Calculated properties

1. LaRh3 (R-3m), (0001) surface: RPBE N adsorption energy (RPBE) -0.34 eV
2. ZrOsP (P-62m), (11-21) surface: RPBE N adsorption energy (RPBE) -0.87 eV
3. YIr2Si2 (I4/mmm), (001) surface: RPBE N adsorption energy (RPBE) -1.15 eV
4. orthorhombic BaCuGe (001) (Pnma): RPBE N adsorption energy (RPBE) 0.17 eV
5. hexagonal DyPtAs (0001) (P63/mmc): RPBE N adsorption energy (RPBE) -0.14 eV
6. orthorhombic NdMg2Ni (010) (Cmcm): RPBE N adsorption energy (RPBE) -1.03 eV
7. tetragonal ErRuSi (001) (P4/nmm): RPBE N adsorption energy (RPBE) -1.08 eV
8. tetragonal DyZrSb (001) (I4/mmm): RPBE N adsorption energy (RPBE) 0.34 eV
9. ReIr2B2 (I4/mmm), (103) surface: RPBE N adsorption energy (RPBE) -1.21 eV, O adsorption energy (RPBE) -0.88 eV, RPBE adsorption energy difference E_ads(N) − E_ads(O) -0.33 eV
10. NdNiAl2 (Cmcm), (010) surface: RPBE N adsorption energy (RPBE) -1.14 eV
11. orthorhombic HoIrSi (101) (Pnma): RPBE N adsorption energy (RPBE) -0.97 eV
12. orthorhombic calcium monosilicide (101) (Pnma): RPBE N adsorption energy (RPBE) -1.18 eV
13. orthorhombic BaNiGe (001) (Pnma): RPBE N adsorption energy (RPBE) 0.27 eV
14. orthorhombic WIr2 (001) (Cmcm): RPBE N adsorption energy (RPBE) -0.97 eV, O adsorption energy (RPBE) -0.51 eV, RPBE adsorption energy difference E_ads(N) − E_ads(O) -0.46 eV
15. hexagonal ZrReGe (11-21) (P-62m): RPBE N adsorption energy (RPBE) -1.78 eV
16. CeCoC2 (Amm2), (111) surface: RPBE N adsorption energy (RPBE) -1.48 eV
17. cubic Gd2RuPd (110) (Fm-3m): RPBE N adsorption energy (RPBE) -0.69 eV
18. tetragonal dicobalt boride (211) (I4/mcm): RPBE N adsorption energy (RPBE) -0.17 eV, O adsorption energy (RPBE) -0.36 eV, RPBE adsorption energy difference E_ads(N) − E_ads(O) 0.18 eV
19. tetragonal ReMnRh2 (001) (P4/mmm): RPBE N adsorption energy (RPBE) -1.20 eV, O adsorption energy (RPBE) -0.92 eV, RPBE adsorption energy difference E_ads(N) − E_ads(O) -0.28 eV
20. tetragonal ReRh2Pt (001) (P4/mmm): RPBE N adsorption energy (RPBE) 0.16 eV, O adsorption energy (RPBE) 0.77 eV, RPBE adsorption energy difference E_ads(N) − E_ads(O) -0.61 eV
21. YCoC2 (Amm2), (111) surface: RPBE N adsorption energy (RPBE) -0.49 eV
22. tetragonal TbIr2Si2 (001) (I4/mmm): RPBE N adsorption energy (RPBE) -1.13 eV
23. cubic Fe8Co15B6 (111) (Fm-3m): RPBE N adsorption energy (RPBE) -0.75 eV, O adsorption energy (RPBE) -0.41 eV, RPBE adsorption energy difference E_ads(N) − E_ads(O) -0.34 eV
24. hexagonal SrZnSi (0001) (P63/mmc): RPBE N adsorption energy (RPBE) -0.22 eV